Calculated properties

Task: estimate the the bands' velocities (r2SCAN, with PBEsol's spin-orbit correction) result for In₄SbSe₃ [I4/mmm, tetragonal].
Answer: Drude plasma frequency from r2SCAN, SOC-corrected where applicable 5.43 eV

Q: What does the bands' velocities (r2SCAN, with PBEsol's spin-orbit correction) give for Sc2BiTe [R-3m]?
A: The Drude plasma frequency from r2SCAN, SOC-corrected where applicable is 3.97 eV.